{"formula": "C10H11N3O3", "sg": "Cc, no. 9", "xc": "r2SCAN+rVV10", "calculated energy band gap [eV]": 2.45}
{"formula": "C14H17F2NO4", "sg": "P-1, no. 2", "xc": "r2SCAN+rVV10", "number of electrons in occupied 2p states per C atom": 2.6, "band center ε_2p − E_VBM of occupied C states [eV]": -5.30, "number of electrons in occupied 1s states per H atom": 0.7, "band center ε_1s − E_VBM of occupied H states [eV]": -5.20, "number of electrons in occupied 2p states per O atom": 4.4, "band center ε_2p − E_VBM of occupied O states [eV]": -4.24}
{"formula": "C12H12Br4CuN2", "sg": "P-1, no. 2", "xc": "r2SCAN+rVV10", "elastic constant C44 [GPa]": 7.4, "elastic constant C55 [GPa]": 6.8, "elastic constant C66 [GPa]": 9.4, "elastic constant C14 [GPa]": 3.6, "elastic constant C15 [GPa]": -0.8, "elastic constant C16 [GPa]": 5.4}
{"formula": "La2Mg", "sg": "I4/mmm, no. 139", "xc": "r2SCAN", "Mg quadrupolar coupling magnitude [MHz]": 1.16, "highest Mg NQR frequency [MHz]": 0.348}
{"formula": "WFeCo2", "sg": "P4/mmm, no. 123", "xc": "r2SCAN", "ε2 at 3 eV excluding the intraband (Drude) term": 30, "ε2 at 5 eV excluding the intraband (Drude) term": 8.7}
{"formula": "KBeCrTe3", "sg": "Cmcm, no. 63", "xc": "r2SCAN+rVV10", "Be quadrupolar coupling magnitude [MHz]": 0.204, "highest Be NQR frequency [MHz]": 0.110, "EFG tensor eigenvalue Vzz for Cr [×10²¹ V/m²]": 2.22, "ηQ(Cr)": 0.57, "Cr quadrupolar coupling magnitude [MHz]": 8.04, "highest Cr NQR frequency [MHz]": 4.23}
{"formula": "Pb6O4(BO3)(NO3)", "sg": "Pmmn, no. 59", "xc": "r2SCAN+rVV10", "conduction-band effective mass along b [m0]": 0.89, "effective mass of electrons along the crystallographic c axis [m0]": 2.5, "electron effective mass along a [m0]": 3.6}
{"formula": "Ni3InSnSe2", "sg": "R-3m, no. 166", "xc": "r2SCAN", "ΔHf [eV atom⁻¹]": -0.33}